Relaxed structures from a DFT study of Mo((CH3)3CN)2(N(CH3)2)2 adsorbed on Si-terminated tetragonal MoSi2(112) precovered with 4.8 Cl per nm²

They can include metastable forms and reference structures, such as a clean host or a free molecule. Learned potentials proposed many of the starting structures, and made any amorphous part.

A slab (C12Cl8H30Mo33N4Si80), relaxed in rev-vdW-DF2 with the first 64 atoms held:
167
Lattice="12.8556 0 0 -0.0108 12.8556 0 0 0 30" pbc="T T F"
Si 0.033 0.033 6
Si 6.461 0.033 6
Si 3.244 3.247 6
Si 9.672 3.247 6
Si 0.028 6.461 6
Si 6.456 6.461 6
Si 3.239 9.675 6
Si 9.667 9.675 6
Si 4.03 0.817 6.673
Si 10.458 0.817 6.673
Si 0.814 4.031 6.673
Si 7.242 4.031 6.673
Si 4.025 7.245 6.673
Si 10.453 7.245 6.673
Si 0.808 10.459 6.673
Si 7.236 10.459 6.673
Mo 1.63 1.631 7.321
Mo 8.058 1.631 7.321
Mo 4.841 4.845 7.321
Mo 11.269 4.845 7.321
Mo 1.624 8.059 7.321
Mo 8.052 8.059 7.321
Mo 4.836 11.273 7.321
Mo 11.263 11.273 7.321
Si 5.657 2.445 7.968
Si 12.085 2.445 7.968
Si 2.44 5.659 7.968
Si 8.868 5.659 7.968
Si 5.652 8.873 7.968
Si 12.079 8.873 7.968
Si 2.435 12.087 7.968
Si 8.863 12.087 7.968
Si 0.015 0.015 8.641
Si 6.443 0.015 8.641
Si 3.226 3.229 8.641
Si 9.654 3.229 8.641
Si 0.01 6.443 8.641
Si 6.438 6.443 8.641
Si 3.221 9.657 8.641
Si 9.649 9.657 8.641
Mo 4.042 0.829 9.289
Mo 10.47 0.829 9.289
Mo 0.826 4.043 9.289
Mo 7.253 4.043 9.289
Mo 4.037 7.257 9.289
Mo 10.465 7.257 9.289
Mo 0.82 10.471 9.289
Mo 7.248 10.471 9.289
Si 1.642 1.643 9.937
Si 8.069 1.643 9.937
Si 4.853 4.857 9.937
Si 11.281 4.857 9.937
Si 1.636 8.071 9.937
Si 8.064 8.071 9.937
Si 4.847 11.285 9.937
Si 11.275 11.285 9.937
Si 5.639 2.427 10.609
Si 12.066 2.427 10.609
Si 2.422 5.641 10.609
Si 8.85 5.641 10.609
Si 5.633 8.855 10.609
Si 12.061 8.855 10.609
Si 2.417 12.069 10.609
Si 8.845 12.069 10.609
Mo 9.661 3.244 11.219
Mo 0.03 6.447 11.243
Mo 6.446 6.449 11.22
Mo 3.23 9.683 11.25
Mo 0.041 0.016 11.274
Mo 6.451 0.007 11.253
Mo 3.235 3.236 11.267
Mo 9.66 9.675 11.252
Si 10.399 0.902 11.848
Si 10.445 7.22 11.85
Si 4.034 0.788 11.876
Si 0.838 4.029 11.88
Si 7.247 4.056 11.879
Si 3.992 7.319 11.856
Si 0.819 10.467 11.931
Si 7.235 10.472 11.878
Si 1.639 1.63 12.636
Si 8.038 8.009 12.604
Si 11.308 11.19 12.644
Si 4.903 4.726 12.665
Si 11.213 4.817 12.681
Si 1.657 8.02 12.659
Si 4.823 11.217 12.698
Si 8.093 1.647 12.754
Mo 5.653 2.38 13.112
Mo 12.059 2.436 13.146
Mo 12.051 8.795 13.136
Mo 2.38 5.602 13.216
Mo 8.833 5.63 13.15
Mo 5.662 8.832 13.167
Mo 8.795 12.037 13.214
Mo 2.388 12.019 13.325
Si 3.259 3.192 13.836
Si 12.846 6.495 13.772
Si 9.76 9.599 13.799
Si 6.422 12.843 13.787
Si 4.666 6.658 14.039
Si 10.956 0.313 14.076
Si 0.39 0.399 14.306
Si 9.922 3.336 14.286
Si 3.471 9.659 14.255
Si 7.497 3.689 14.365
Si 4.074 0.756 14.523
Si 0.429 4.258 14.48
Si 6.955 6.7 14.468
Si 10.413 7.096 14.46
Si 7.538 10.014 14.479
Si 0.986 9.865 14.55
Cl 9.382 0.056 15.594
Cl 3.254 6.142 15.626
H 5.499 11.401 15.835
Mo 2.312 11.855 15.832
H 1.939 2.259 16.039
N 3.745 10.225 16.093
N 3.72 0.379 16.227
N 0.729 0.511 16.153
H 5.743 9.685 16.31
H 11.233 9.988 16.304
N 0.984 10.443 16.261
Cl 10.297 3.429 16.41
Cl 7.053 3.722 16.422
C 5.119 10.574 16.441
H 0.235 2.497 16.548
Cl 10.362 6.98 16.544
H 0.36 7.812 16.497
H 11.922 12.119 16.538
H 6.328 1.102 16.571
C 1.111 1.846 16.622
H 4.401 2.979 16.623
Cl 0.522 4.865 16.554
Cl 6.873 7.02 16.568
H 2.546 8.57 16.623
Cl 8.104 10.148 16.566
H 11.646 1.006 16.823
C 12.37 0.182 16.918
H 4.283 8.357 16.911
C 3.447 9.071 16.963
C 11.584 10.03 17.345
C 0.262 9.805 17.437
C 5.86 0.718 17.488
C 4.334 0.953 17.473
C 0.465 8.272 17.49
H 5.159 10.845 17.506
C 4.12 2.481 17.561
H 6.123 12.523 17.611
H 1.393 1.79 17.684
H 3.093 2.757 17.814
H 11.265 10.975 17.794
H 1.426 7.977 17.922
H 11.064 9.233 17.888
H 12.61 0.076 17.986
H 3.342 9.394 18.009
H 12.541 7.831 18.123
H 6.296 1.281 18.326
H 4.776 2.884 18.345
C 3.7 0.272 18.693
H 2.614 0.449 18.733
H 3.864 12.041 18.681
C 0.776 10.401 18.755
H 0.664 11.491 18.79
H 1.831 10.157 18.933
H 4.139 0.672 19.619
H 0.192 9.979 19.587

A slab (C12Cl8H30Mo33N4Si80, net moment 0.3 μB), relaxed in rev-vdW-DF2 with the first 64 atoms held:
167
Lattice="12.8556 0 0 -0.0108 12.8556 0 0 0 30" pbc="T T F"
Si 0.033 0.033 6
Si 6.461 0.033 6
Si 3.244 3.247 6
Si 9.672 3.247 6
Si 0.028 6.461 6
Si 6.456 6.461 6
Si 3.239 9.675 6
Si 9.667 9.675 6
Si 4.03 0.817 6.673
Si 10.458 0.817 6.673
Si 0.814 4.031 6.673
Si 7.242 4.031 6.673
Si 4.025 7.245 6.673
Si 10.453 7.245 6.673
Si 0.808 10.459 6.673
Si 7.236 10.459 6.673
Mo 1.63 1.631 7.321
Mo 8.058 1.631 7.321
Mo 4.841 4.845 7.321
Mo 11.269 4.845 7.321
Mo 1.624 8.059 7.321
Mo 8.052 8.059 7.321
Mo 4.836 11.273 7.321
Mo 11.263 11.273 7.321
Si 5.657 2.445 7.968
Si 12.085 2.445 7.968
Si 2.44 5.659 7.968
Si 8.868 5.659 7.968
Si 5.652 8.873 7.968
Si 12.079 8.873 7.968
Si 2.435 12.087 7.968
Si 8.863 12.087 7.968
Si 0.015 0.015 8.641
Si 6.443 0.015 8.641
Si 3.226 3.229 8.641
Si 9.654 3.229 8.641
Si 0.01 6.443 8.641
Si 6.438 6.443 8.641
Si 3.221 9.657 8.641
Si 9.649 9.657 8.641
Mo 4.042 0.829 9.289
Mo 10.47 0.829 9.289
Mo 0.826 4.043 9.289
Mo 7.253 4.043 9.289
Mo 4.037 7.257 9.289
Mo 10.465 7.257 9.289
Mo 0.82 10.471 9.289
Mo 7.248 10.471 9.289
Si 1.642 1.643 9.937
Si 8.069 1.643 9.937
Si 4.853 4.857 9.937
Si 11.281 4.857 9.937
Si 1.636 8.071 9.937
Si 8.064 8.071 9.937
Si 4.847 11.285 9.937
Si 11.275 11.285 9.937
Si 5.639 2.427 10.609
Si 12.066 2.427 10.609
Si 2.422 5.641 10.609
Si 8.85 5.641 10.609
Si 5.633 8.855 10.609
Si 12.061 8.855 10.609
Si 2.417 12.069 10.609
Si 8.845 12.069 10.609
Mo 9.655 3.229 11.249
Mo 0.009 6.443 11.244
Mo 6.437 6.444 11.249
Mo 9.648 9.656 11.245
Mo 0.017 0.016 11.258
Mo 6.442 0.013 11.25
Mo 3.225 3.228 11.251
Mo 3.222 9.658 11.259
Si 4.024 0.811 11.862
Si 10.457 0.81 11.859
Si 0.808 4.022 11.861
Si 7.237 4.026 11.857
Si 4.018 7.243 11.859
Si 10.445 7.238 11.856
Si 0.805 10.455 11.859
Si 7.227 10.453 11.861
Si 1.632 1.634 12.765
Si 8.064 1.638 12.762
Si 4.847 4.851 12.762
Si 11.275 4.852 12.752
Si 1.632 8.068 12.77
Si 8.059 8.065 12.752
Si 4.838 11.275 12.766
Si 11.271 11.282 12.769
Mo 5.631 2.419 13.13
Mo 12.053 2.42 13.143
Mo 2.409 5.631 13.126
Mo 8.84 5.631 13.133
Mo 5.627 8.841 13.143
Mo 12.047 8.842 13.121
Mo 2.407 12.059 13.148
Mo 8.835 12.056 13.127
Si 6.478 0.04 13.841
Si 3.25 3.265 13.842
Si 9.679 3.269 13.84
Si 0.036 6.484 13.829
Si 6.477 6.469 13.84
Si 9.687 9.684 13.831
Si 0.037 0.053 13.862
Si 3.255 9.681 13.863
Si 0.743 10.408 14.447
Si 3.998 0.784 14.454
Si 10.352 0.811 14.456
Si 0.72 4.041 14.463
Si 7.193 3.983 14.46
Si 4.015 7.143 14.456
Si 10.401 7.197 14.462
Si 7.239 10.372 14.464
Cl 4.136 0.911 16.543
Cl 0.588 10.264 16.536
Cl 10.205 0.824 16.557
Cl 7.218 4.005 16.564
Cl 0.711 4.202 16.558
Cl 4.031 6.993 16.557
Cl 10.416 7.211 16.557
Cl 7.386 10.368 16.561
H 12.803 0.925 17.398
H 3.996 9.589 17.381
H 1.553 1.689 17.563
H 3.088 11.109 17.639
H 4.869 11.133 17.576
H 1.391 12.771 17.654
C 0.918 0.866 17.914
C 3.998 10.555 17.907
H 6.469 1.447 18.296
H 4.756 3.215 18.315
H 11.92 2.379 19.301
H 5.364 8.593 19.296
C 0.713 0.96 19.434
C 6.286 1.285 19.375
C 4.608 3.027 19.395
H 2.794 8.552 19.41
C 4.052 10.327 19.426
H 0.666 3.14 19.483
H 6.224 10.14 19.503
H 11.709 12.671 19.458
H 6.483 0.233 19.612
H 1.896 10.08 19.614
N 4.919 1.643 19.721
H 3.569 3.262 19.654
H 0.324 11.682 19.663
C 0.041 2.294 19.802
C 5.335 9.568 19.805
H 7.007 1.918 19.928
H 5.278 3.717 19.943
C 2.814 9.543 19.89
C 12.704 12.637 19.928
N 2.011 0.915 20.071
N 4.078 11.619 20.077
Mo 3.62 0.392 20.563
H 12.742 2.361 20.889
H 5.378 9.4 20.892
H 2.827 9.409 20.981
H 12.582 12.677 21.02
N 3.683 0.463 22.55
H 2.241 1.99 22.707
H 5.097 11.779 22.737
C 2.865 1.359 23.349
C 4.506 12.455 23.366
H 5.209 0.196 23.992
H 2.205 0.784 24.028
H 3.498 2.012 23.98
H 3.884 11.846 24.052

A slab (C12Cl8H30Mo33N4Si80), relaxed in rev-vdW-DF2 with the first 64 atoms held:
167
Lattice="12.8556 0 0 -0.0108 12.8556 0 0 0 30" pbc="T T F"
Si 0.033 0.033 6
Si 6.461 0.033 6
Si 3.244 3.247 6
Si 9.672 3.247 6
Si 0.028 6.461 6
Si 6.456 6.461 6
Si 3.239 9.675 6
Si 9.667 9.675 6
Si 4.03 0.817 6.673
Si 10.458 0.817 6.673
Si 0.814 4.031 6.673
Si 7.242 4.031 6.673
Si 4.025 7.245 6.673
Si 10.453 7.245 6.673
Si 0.808 10.459 6.673
Si 7.236 10.459 6.673
Mo 1.63 1.631 7.321
Mo 8.058 1.631 7.321
Mo 4.841 4.845 7.321
Mo 11.269 4.845 7.321
Mo 1.624 8.059 7.321
Mo 8.052 8.059 7.321
Mo 4.836 11.273 7.321
Mo 11.263 11.273 7.321
Si 5.657 2.445 7.968
Si 12.085 2.445 7.968
Si 2.44 5.659 7.968
Si 8.868 5.659 7.968
Si 5.652 8.873 7.968
Si 12.079 8.873 7.968
Si 2.435 12.087 7.968
Si 8.863 12.087 7.968
Si 0.015 0.015 8.641
Si 6.443 0.015 8.641
Si 3.226 3.229 8.641
Si 9.654 3.229 8.641
Si 0.01 6.443 8.641
Si 6.438 6.443 8.641
Si 3.221 9.657 8.641
Si 9.649 9.657 8.641
Mo 4.042 0.829 9.289
Mo 10.47 0.829 9.289
Mo 0.826 4.043 9.289
Mo 7.253 4.043 9.289
Mo 4.037 7.257 9.289
Mo 10.465 7.257 9.289
Mo 0.82 10.471 9.289
Mo 7.248 10.471 9.289
Si 1.642 1.643 9.937
Si 8.069 1.643 9.937
Si 4.853 4.857 9.937
Si 11.281 4.857 9.937
Si 1.636 8.071 9.937
Si 8.064 8.071 9.937
Si 4.847 11.285 9.937
Si 11.275 11.285 9.937
Si 5.639 2.427 10.609
Si 12.066 2.427 10.609
Si 2.422 5.641 10.609
Si 8.85 5.641 10.609
Si 5.633 8.855 10.609
Si 12.061 8.855 10.609
Si 2.417 12.069 10.609
Si 8.845 12.069 10.609
Mo 0.019 0.031 11.237
Mo 3.227 3.216 11.244
Mo 0.009 6.458 11.248
Mo 6.462 0.001 11.263
Mo 9.682 3.236 11.259
Mo 6.442 6.459 11.28
Mo 3.227 9.661 11.302
Mo 9.66 9.664 11.277
Si 4.025 7.251 11.845
Si 0.781 10.52 11.836
Si 4.033 0.809 11.851
Si 10.393 0.883 11.856
Si 0.816 4.024 11.851
Si 7.244 4.009 11.852
Si 10.448 7.23 11.86
Si 7.237 10.456 11.909
Si 1.62 1.61 12.595
Si 11.296 11.092 12.596
Si 4.854 4.827 12.704
Si 11.305 4.828 12.659
Si 1.657 8.025 12.717
Si 8.056 8.028 12.739
Si 4.86 11.274 12.714
Si 8.063 1.622 12.78
Mo 5.628 2.419 13.11
Mo 2.435 5.619 13.088
Mo 8.843 5.612 13.123
Mo 12.143 2.424 13.246
Mo 12.04 8.779 13.232
Mo 8.794 12.036 13.21
Mo 2.421 12.075 13.17
Mo 5.626 8.809 13.277
Si 6.454 0.024 13.834
Si 3.324 3.195 13.815
Si 9.543 3.316 13.83
Si 0.127 6.361 13.811
Si 9.661 9.557 13.836
Si 11.268 0.122 13.906
Si 6.528 6.393 13.882
Si 3.401 9.682 13.92
Si 1.149 10.139 14.193
Si 1.079 3.847 14.445
Si 4.166 6.899 14.356
Si 0.645 0.375 14.528
Si 4.134 0.657 14.456
Si 7.238 3.833 14.461
Si 10.672 6.761 14.451
Si 7.37 10.105 14.599
Cl 9.726 0.118 15.448
Cl 10.942 3.061 15.481
Cl 12.663 9.587 15.79
N 4.059 6.98 16.186
H 2.367 8.267 16.191
H 9.806 10.659 16.209
H 3.739 4.869 16.288
H 1.97 6.527 16.274
H 8.189 7.516 16.256
N 7.175 9.958 16.34
H 5.434 5.382 16.549
Mo 5.598 8.737 16.495
H 7.529 12.545 16.496
Cl 0.592 0.522 16.637
Cl 4.183 0.963 16.557
Cl 7.386 3.509 16.58
Cl 1.039 3.987 16.562
Cl 10.962 6.713 16.573
C 2.675 7.304 16.611
C 4.388 5.639 16.741
H 7.891 5.936 17.025
H 2.55 11.147 17.038
C 7.876 7.026 17.186
C 9.471 10.355 17.205
H 9.702 9.287 17.327
C 7.972 10.603 17.44
C 7.573 12.089 17.492
N 6.557 7.473 17.604
H 2.638 7.357 17.709
N 4.555 9.511 17.651
H 1.783 9.657 17.676
H 4.202 5.63 17.824
C 2.364 10.547 17.94
H 10.067 10.926 17.935
H 6.574 12.188 17.93
H 8.616 7.256 17.975
H 8.282 12.663 18.109
H 4.571 12.144 18.362
C 3.685 10.169 18.622
H 1.758 11.158 18.626
C 7.681 10.018 18.834
H 6.341 5.869 18.946
C 6.207 6.964 18.916
H 8.144 9.033 18.968
H 6.61 9.94 19.038
H 5.172 7.208 19.171
C 4.342 11.446 19.172
H 2.975 8.266 19.473
H 8.126 10.692 19.582
H 6.877 7.4 19.681
H 5.254 11.226 19.741
C 3.432 9.209 19.8
H 3.626 11.934 19.849
H 4.367 8.99 20.336
H 2.741 9.695 20.504

A slab (Cl8Mo32Si80), relaxed in rev-vdW-DF2 with the first 64 atoms held:
120
Lattice="12.8556 0 0 -0.0108 12.8556 0 0 0 30" pbc="T T F"
Si 0.033 0.033 6
Si 6.461 0.033 6
Si 3.244 3.247 6
Si 9.672 3.247 6
Si 0.028 6.461 6
Si 6.456 6.461 6
Si 3.239 9.675 6
Si 9.667 9.675 6
Si 4.03 0.817 6.673
Si 10.458 0.817 6.673
Si 0.814 4.031 6.673
Si 7.242 4.031 6.673
Si 4.025 7.245 6.673
Si 10.453 7.245 6.673
Si 0.808 10.459 6.673
Si 7.236 10.459 6.673
Mo 1.63 1.631 7.321
Mo 8.058 1.631 7.321
Mo 4.841 4.845 7.321
Mo 11.269 4.845 7.321
Mo 1.624 8.059 7.321
Mo 8.052 8.059 7.321
Mo 4.836 11.273 7.321
Mo 11.263 11.273 7.321
Si 5.657 2.445 7.968
Si 12.085 2.445 7.968
Si 2.44 5.659 7.968
Si 8.868 5.659 7.968
Si 5.652 8.873 7.968
Si 12.079 8.873 7.968
Si 2.435 12.087 7.968
Si 8.863 12.087 7.968
Si 0.015 0.015 8.641
Si 6.443 0.015 8.641
Si 3.226 3.229 8.641
Si 9.654 3.229 8.641
Si 0.01 6.443 8.641
Si 6.438 6.443 8.641
Si 3.221 9.657 8.641
Si 9.649 9.657 8.641
Mo 4.042 0.829 9.289
Mo 10.47 0.829 9.289
Mo 0.826 4.043 9.289
Mo 7.253 4.043 9.289
Mo 4.037 7.257 9.289
Mo 10.465 7.257 9.289
Mo 0.82 10.471 9.289
Mo 7.248 10.471 9.289
Si 1.642 1.643 9.937
Si 8.069 1.643 9.937
Si 4.853 4.857 9.937
Si 11.281 4.857 9.937
Si 1.636 8.071 9.937
Si 8.064 8.071 9.937
Si 4.847 11.285 9.937
Si 11.275 11.285 9.937
Si 5.639 2.427 10.609
Si 12.066 2.427 10.609
Si 2.422 5.641 10.609
Si 8.85 5.641 10.609
Si 5.633 8.855 10.609
Si 12.061 8.855 10.609
Si 2.417 12.069 10.609
Si 8.845 12.069 10.609
Mo 0.018 0.031 11.245
Mo 0.022 6.431 11.247
Mo 6.46 0.011 11.258
Mo 3.22 3.226 11.261
Mo 9.672 3.231 11.283
Mo 6.437 6.455 11.258
Mo 3.231 9.659 11.258
Mo 9.651 9.67 11.271
Si 4.024 7.242 11.837
Si 7.224 10.484 11.849
Si 4.017 0.808 11.866
Si 10.411 0.884 11.884
Si 0.812 4.031 11.867
Si 7.234 4.005 11.859
Si 10.457 7.219 11.852
Si 0.809 10.49 11.885
Si 1.606 1.603 12.62
Si 11.318 11.119 12.578
Si 4.841 4.83 12.716
Si 11.29 4.833 12.712
Si 8.072 8.035 12.699
Si 1.632 8.064 12.725
Si 4.83 11.27 12.728
Si 8.062 1.618 12.802
Mo 5.621 2.418 13.124
Mo 8.832 5.65 13.105
Mo 12.066 8.793 13.13
Mo 12.129 2.406 13.245
Mo 2.425 5.641 13.157
Mo 5.607 8.825 13.177
Mo 8.807 12.026 13.208
Mo 2.407 12.052 13.166
Si 6.467 0.023 13.821
Si 3.302 3.183 13.842
Si 0.066 6.413 13.83
Si 6.484 6.449 13.841
Si 3.262 9.678 13.844
Si 9.405 3.367 13.868
Si 9.761 9.571 13.871
Si 11.21 0.09 13.992
Si 3.993 7.168 14.302
Si 7.402 10.116 14.281
Si 0.631 0.35 14.541
Si 4.144 0.58 14.493
Si 1.039 3.853 14.475
Si 7.037 4.094 14.489
Si 10.536 7.002 14.459
Si 0.92 10.164 14.472
Cl 10.838 2.943 15.448
Cl 9.709 12.64 15.613
Cl 0.977 4.157 16.544
Cl 0.678 0.687 16.599
Cl 4.267 0.654 16.581
Cl 7.085 4.039 16.584
Cl 10.519 7.007 16.551
Cl 0.903 10.04 16.559
